First-principles data

When PbO (Pbcm) is measured, the formation enthalpy is -217.3 kJ/mol (massicot (yellow), 298.15 K).
Q: What does DFT-r2SCAN give for massicot (lead(II) oxide) (remark: doubtful: it includes the strain energy of another functional's geometry)?
A: The heat of formation is -1.3 eV atom⁻¹.

Q: What does PBE+D3 give for In3PAsSb [P3m1]?
A: The calculated electronic band gap is 0.0 eV.

Q: What does DFT-PBEsol give for Se-site Bi in pyrite-type osmium diselenide (site fraction 1/16)?
A: The lattice parameter a is 5.995 Å, the average distance from the dopant site to its 4 nearest neighbors is 2.624 Å and the ΔV/V (per-atom volumes) is 2.624 %.

Q: What does PBE+D3(BJ) give for W2MoS5Te [Cm]?
A: The lattice parameter a is 12.68 Å, the unit cell dimension b is 3.215 Å, the c-axis length is 9.755 Å, the ρ_calc is 7.440 g/cm³, the average nearest-neighbour interatomic distance is 2.434 Å and the conventional unit cell angle β is 122.5 degrees.

Q: What does rev-vdW-DF2 give for a neutral Se vacancy defect (site 3 of 3) in PtPdSe3S [P2_1, monoclinic] (24-site supercell)?
A: The mean radial displacement of the defect's first coordination shell (positive outward) is -0.223 Å and the max. displacement of host atoms is 0.660 Å.

In experiments on TaC (Fm-3m), the work function is 3.8 eV.
Task: estimate the DFT-PBE result for rock salt tantalum carbide(110) (7.9-Å-thick slab).
Answer: vacuum work function 4.0 eV

When SnO2 (P42/mnm) is measured, the ionisation energy is 8.6 eV.
Q: What does revPBE give for the (001) surface of rutile SnO2 [P42/mnm] (8.0 Å film)?
A: The VBM depth below vacuum is 6.0 eV.

Q: What does DFT-PBE give for a (010)-oriented surface of BiSbO4 (bismuth antimonate) [Cmmm, orthorhombic] (3.7-Å-thick slab)?
A: The VBM depth below vacuum is 6.2 eV.

Task: estimate the DFT-PBE result for In3AsP2(110) [P4mm, tetragonal] (11.3-Å-thick slab).
Answer: γ_surf 0.3 J/m2

Task: estimate the DFT-PBE result for O-site F in rutile (titanium dioxide) (site fraction 1/16) (remark: doubtful).
Answer: M_tot per cell 0.000 Bohr magnetons and largest single-site spin moment (m_max) 0.000 Bohr magnetons

Task: estimate the DFT-PBEsol result for a neutral Nb vacancy defect in NbMoB4 [Pmmm, orthorhombic] (24-site supercell).
Answer: density of states within about 0.4 eV of the Fermi energy 0.357 states/eV per atom

Task: estimate the DFT-PBE result for Fe2P-type Pt2Ge(10-10) [P-62m, hexagonal] (11.7-Å-thick slab).
Answer: density of states within about 0.2 eV of the Fermi energy 0.304 states/eV per atom

Task: estimate the SevenNet-l3i5+D3(BJ) (machine-learned potential) result for a sheet of GaGeTe [R-3m] (1 layer).
Answer: cleaving energy 0.3 J/m2

Q: What does MACE-MPA-0 (machine-learned potential) give for ReW2O9 [P-3m1]?
A: The G_VRH is 111.0 GPa, the VRH-averaged elastic modulus E is 282.0 GPa, the highest Γ-point phonon frequency of the simulation cell is 989.2 cm^-1, the ΔH_mix relative to ReO3 (Pm-3m) and WO3 (Pm-3m) is 13.97 meV atom⁻¹, the polycrystalline Poisson's ratio ν (Hill average) is 0.270 and the polycrystalline longitudinal sound velocity is 7.178 km s⁻¹.

Task: estimate the PET-OMat-S+D3(BJ) (machine-learned potential) result for Si-site Ga (site 2 of 3) in PbSiC2 [P3m1, trigonal] (site fraction 1/9).
Answer: substitutional energy 0.9 eV

Q: What does r2SCAN+D3(BJ) give for ZnGa2S4 (zinc thiogallate) [R-3m, rhombohedral]?
A: The mean atomic volume is 20 Å3/atom.

Q: What does rigid-ion Morse (force field) give for SnGeSi4O12 [C2, monoclinic]?
A: The B0 is 138 GPa.

Q: What does DFT-PBEsol give for a neutral Ga vacancy defect in Ag2AlGaS4 [I-4, tetragonal] (32-site supercell) (remark: doubtful)?
A: The M_tot per cell is 0.271 Bohr magnetons and the largest single-site spin moment (m_max) is 0.022 Bohr magnetons.

Q: What does PBE+D3(BJ) give for a two-dimensional (2D) nanosheet of MgAl2S4 (magnesium thioaluminate) [R-3m, rhombohedral] (2-layer)?
A: The electron effective mass m* is 0.37 mₑ.

Q: What does PET-OMat-S+D3(BJ) (machine-learned potential) give for a sheet of HfSn3S8 [C2/m] (1 layer)?
A: The heat of formation is -0.7 eV atom⁻¹.

Task: estimate the HSEsol result for NaAuTe(11-20) [P6_3/mmc, hexagonal] (9.4-Å-thick slab).
Answer: calculated direct band gap 2.861 eV

Q: What does rVV10 give for the (010) surface of TiVSi4 [Amm2] (5.2 Å film) (remark: doubtful: it includes the strain energy of another functional's geometry)?
A: The γ_surf is 1.9 J/m2.

Task: estimate the DFT-PBEsol result for N-site O (next to 3 Hf and 3 Zr) in HfZrTiN3 [P3m1, trigonal] (site fraction 1/12).
Answer: density of states within about 0.4 eV of the Fermi energy 0.355 states/eV per atom

In the lab, MgO (Fm-3m) shows an electron affinity of 1 eV.
Task: estimate the DFT-PBEsol result for rock salt magnesium oxide(001) (10.4-Å-thick slab).
Answer: E_vac − E_CBM 1.3 eV

Q: What does DFT-PBE give for SnSi4 [C2/m, monoclinic] (remark: doubtful)?
A: The calculated HOMO-LUMO gap is 0.202 eV.

Task: estimate the DFT-PBEsol result for Li2ScAg2(110) [C2/m, monoclinic] (10.4-Å-thick slab).
Answer: γ_surf 1.0 J/m2

Task: estimate the DFT-r2SCAN result for MgZnO2(11-20) [R3m, rhombohedral] (8.0-Å-thick slab) (remark: doubtful: it includes the strain energy of another functional's geometry).
Answer: γ_surf 1.4 J/m2

Q: What does DFT (LDA) give for a two-dimensional (2D) nanosheet of CuZnAsBr [R3m, rhombohedral] (4-layer) (remark: doubtful)?
A: The vacuum work function is 5.3 eV.

Task: estimate the DFT-PBE result for a sheet of 1T-PtS2 [P-3m1] (3 layers).
Answer: E_vac − E_CBM 4.8 eV

Task: estimate the rev-vdW-DF2 result for W4S3Te5 [Cm, monoclinic].
Answer: lattice parameter a 27.76 Å, unit cell dimension b 3.393 Å, c-axis length 5.866 Å and conventional unit cell angle β 102.1 degrees

Task: estimate the EAM (force field) result for ZrTi3(0001) [P6_3/mmc, hexagonal] (4.7-Å-thick slab).
Answer: γ_surf 1.4 J/m2

Q: What does DFT-PBE give for Ta-site Ti in HfTaV4 [F-43m, cubic] (site fraction 1/4)?
A: The lattice parameter a is 7.219 Å, the average distance from the dopant site to its 16 nearest neighbors is 3.031 Å and the ΔV/V (per-atom volumes) is -0.034 %.